DFT results

[LDA] CsKS in #216: V/N = 36.5 Å3/atom